r2SCAN predicts that an In atom (bonded to 4 O; to 5 O without the defect; 3.65 Å from the defect) at an O vacancy holding one H (charge +1; as H on metal; the missing O was bonded to 3 In and 1 Ga; nearest metals Ga at 1.7 Å, In at 2.2 Å, In at 2.5 Å, Ga at 3.3 Å and In at 3.4 Å) in amorphous indium gallium oxide with an atomic In:Ga ratio of 3:1 (remark: not checked against measurements; a learned potential made the glass; without the cell's charged background, about 0.2 eV higher per unit of positive charge; with the core hole its sign may differ) has an initial-state contribution to the In 1s binding energy shift from the average over In atoms in the defect-free film of 0.45 eV and an initial-state In 1s core-level binding energy shift relative to the same atom in the defect-free structure of -0.02 eV. rev-vdW-DF2//r²SCAN+rVV10 gives the reaction Ni* + 2 Cl* + 2 CH4(g) → Ni(CH3)2(g) + 2 HCl(g) at the added Ni atom (originally bonded to 4 Cl) on NiCl<sub>2</sub>(10-14) + 1 NiCl<sub>2</sub> unit (in-plane supercell area: 1.44 nm2) (remark: r2SCAN+rVV10 missed its lab check on which materials etch; another spin state is close in energy) a ΔE<sub>rxn</sub> per atom removed (overall reaction) of 3.96 eV. PBEsol gives GaN in the zinc blende structure with beryllium occupying 8.33% of the cation sites and oxygen 8.33% of the anion sites (cell and ions relaxed to zero stress, single Ga<sub>44</sub>Be<sub>4</sub>N<sub>44</sub>O<sub>4</sub> SQS cell) (remark: not checked against measurements) an energy difference from the wurtzite phase, E − E<sub>wurtzite</sub> of 5.4 meV per formula unit. binary-encounter-Bethe (BEB) theory on Hartree-Fock orbitals with an ωB97M-V threshold gives gaseous PtMe (name: methylplatinum) (remark: not checked against measurements; its ionization threshold is unsure; Hartree-Fock's electronic state may differ from DFT's) a total electron ionization (EI) cross-section maximum of 10.0 Å² and an E(σ<sub>max</sub>) for electron-impact ionization of 72 eV. r²SCAN+rVV10 gives Zn/Si co-doped rocksalt AlN with 12.5% Zn and 12.5% Si on the cation sites (cell and ions relaxed to zero stress, single Al<sub>36</sub>Zn<sub>6</sub>Si<sub>6</sub>N<sub>48</sub> SQS cell) an average effective coordination number of Al of 5.9, an average bond distance of Al to its bonded neighbors of 2.020 Å, an average effective coordination number of Si of 5.9, an average bond distance of Si to its bonded neighbors of 1.935 Å, an average effective coordination number of Zn of 5.9 and an average bond distance of Zn to its bonded neighbors of 2.112 Å. LAK on r²SCAN geometries gives an O atom (bonded to 3 In at 2.14 to 2.19 Å) in amorphous multicomponent oxide with In, Ga and Zn cations in a mole ratio of 4:1:1 (defect-free, melt-quenched sample 4) (remark: such values missed their lab check; a learned potential made the glass) a ¹⁷O quadrupole coupling constant (C_Q) of -1.63 MHz. ωB97M-V//ωB97X-D3(BJ) gives the splitting of a free SeCl<sub>2</sub> molecule into neutral SeCl and Cl fragments (remark: not checked against measurements) a dissociation energy at 0 K of 2.46 eV. r2SCAN predicts that the N-N pair (interstitial N) in Al in Fm-3m (108-site supercell, 2.55 Å apart, sharing 2 host neighbours, each N beside 4 Al) has a relaxation volume change ΔV<sub>rel</sub> on pairing of 1.1 Å^3, a max. displacement of a matrix atom of 0.23 Å, a Bader charge on N of -2.44 e and a minimum N-Al distance of 1.81 Å. r²SCAN+rVV10 predicts that monoclinic P21/c HfO<sub>2</sub> doped with 6.25% Ce on the cation sites (polar-phase (111) in-plane lattice, ε<sub>∥</sub> = +2%, this phase in its lowest-energy epitaxial orientation, single quasirandom Hf<sub>30</sub>Ce<sub>2</sub>O<sub>64</sub> supercell) (remark: not checked against measurements) has a total energy difference with respect to the Pca2_1 ferroelectric film of -5.2 meV per formula unit. r2SCAN predicts that a Ga atom (bonded to 5 O; 3.75 Å from the defect) at interstitial H (charge -1; as a hydroxyl; nearest metals Ga at 2.5 Å, Ga at 2.5 Å, Ga at 2.7 Å, Ga at 3.0 Å and Ga at 3.1 Å) in amorphous indium gallium oxide with an atomic In:Ga ratio of 1:5 (remark: not checked against measurements; a learned potential made the glass; metals trap two of the electrons, and in HSE06 such forms are almost never as stable as charge +1; includes a lasting rearrangement of the glass; without the cell's charged background, about 0.2 eV higher per unit of positive charge; with the core hole its sign may differ) has an initial-state contribution to the Ga 1s binding energy shift from the average over Ga atoms in the defect-free film of -0.21 eV and an initial-state Ga 1s core-level binding energy shift relative to the same atom in the defect-free structure of -0.34 eV. CCSD(T)//PBE0-D3(BJ) predicts that the gas-phase reaction BMe2(OiPr) → BMe2(OH) + propene (remark: not checked against measurements) has an enthalpy of activation, ΔH‡, at T = 298 K for one step of 261.7 kJ mol⁻¹. PBEsol ΔSCF on r²SCAN+rVV10 geometries gives an S atom (in F2S; bonded to 2 F, and to 2 Si of the surface) of reacted SF4 (split into F2S (on Si) and 2 × F (on Si)) on H–Si(100)(2×1) with one Si–H bond per dimer atom (areal coverage of 0.85 per square nanometer) (remark: not checked against measurements; other products may be lower; less sure, as electrons probably drifted into a level that the hole pulls down) an E<sub>B</sub>(S 2p3/2) − E<sub>B</sub>(S 2p3/2 of S bonded to 4 F in gas-phase SF<sub>4</sub>) of -8.14 eV. r2SCAN predicts that a Zn atom (bonded to 4 O; 3.82 Å from the defect) at an O vacancy (charge +2; the missing O was bonded to 2 In and 1 Ga; nearest metals In at 2.6 Å, In at 2.6 Å, Zn at 2.8 Å, In at 2.9 Å and Ga at 3.1 Å) in a-InGaZnO<sub>4</sub> (cooling rate 270 K/ps) (remark: not checked against measurements; a learned potential made the glass; without the cell's charged background, about 0.2 eV higher per unit of positive charge; with the core hole its sign may differ) has an initial-state contribution to the Zn 1s binding energy shift from the average over Zn atoms in the defect-free film of 0.80 eV and an initial-state Zn 1s core-level binding energy shift relative to the same atom in the defect-free structure of 0.17 eV. r2SCAN predicts that an O atom (neighbours In at 2.01 Å (which has 4 O), In at 2.17 Å (6 O), In at 2.30 Å (6 O), Zn at 2.32 Å (5 O); 2.28 Å from the defect) at an O vacancy (charge +2; the missing O was bonded to 2 In and 1 Zn; nearest metals Zn at 2.0 Å, In at 2.4 Å, In at 2.6 Å, In at 3.1 Å and Zn at 3.1 Å) in amorphous multicomponent oxide with In, Ga and Zn cations in a mole ratio of 4:2:3 (remark: not checked against measurements; a learned potential made the glass; without the cell's charged background, about 0.2 eV higher per unit of positive charge; with the core hole its sign may differ) has an initial-state contribution to the O 1s binding energy shift from the average over O atoms in the defect-free film of 0.49 eV and an initial-state O 1s core-level binding energy shift relative to the same atom in the defect-free structure of 0.76 eV. ωB97M(2)//PBE0-D3(BJ) predicts that gaseous Ru(hfac)2 (hfac: hexafluoroacetylacetonato) has a singlet-state energy minus triplet-state energy of 40.5 kJ mol⁻¹. r2SCAN predicts that a Ga atom (bonded to 4 O at 1.80 to 1.87 Å) in amorphous multicomponent oxide with In, Ga and Zn cations in a mole ratio of 3:1:2 (defect-free, melt-quenched sample 3) (remark: such values missed their lab check; a learned potential made the glass) has a C_Q(⁷¹Ga) of 9.6 MHz and an electric field gradient asymmetry parameter of 0.82.